First-principles data

KH₂N in P2₁/m was studied in r²SCAN+D4, where its static dielectric constant ε_0 equals 11.
Within hybrid DFT (HSE06), CdInPS in R3m (-1.2% uniaxial strain parallel to [0001]) is found to have a theoretical min. direct gap of 1.619 eV.
Ti₄CN₃ in Pmmm was studied in DFT-LDA, where its formation enthalpy equals -1.9 eV per atom.
Ga₆As₅Sb in P4̄m2 was studied in DFT (r2SCAN) (remark: doubtful), where its lattice thermal conductivity in the c direction at 300 K equals 18.54 W/m·K.
Mo₂Ir in I4/mmm was studied in DFT (r2SCAN), where its electronic DOS in a window of about ±0.2 eV centered on the Fermi energy equals 0.493 states/eV per atom, its average band velocity magnitude at E_F equals 6.060 10⁵ m/s, its Drude plasma energy ħω_p averaged over directions equals 6.223 eV, its basal-plane Drude plasma energy ħω_p equals 6.582 eV, its unscreened plasma frequency along c equals 5.434 eV and its orientationally averaged ρλ figure of merit equals 9.321 10⁻¹⁶ Ω m².
KNa₂PO₄ in I4̄2m was studied in hybrid DFT (HSE06), where its formation enthalpy equals -2.3 eV per atom.
ScAuGe in F-43m was studied in evGW0@r²SCAN, where its theoretical min. direct gap equals 1.010 eV.
RuSeF in P3m1 was studied in DFT (PBEsol) (remark: doubtful: the run may have ended in a false, metastable or unconverged electronic or spin state), where its electronic DOS in a window of about ±0.2 eV centered on the Fermi energy equals 0.961 states/eV per atom, its average band velocity magnitude at E_F equals 2.059 10⁵ m/s and its largest atomic spin magnetic moment equals 0.000 μB.